Calculated properties

Calculations on Zn2SSe in F-43m with PBEsol (remark: doubtful: it includes the strain energy of another functional's geometry) yield an energy relative to the R3m ordering of -0.012 meV/atom. With r2SCAN, we obtain for aluminum monoxycarbide in F-43m (remark: doubtful: it includes the strain energy of another functional's geometry) an energy relative to the R3m ordering of 8.596 meV/atom.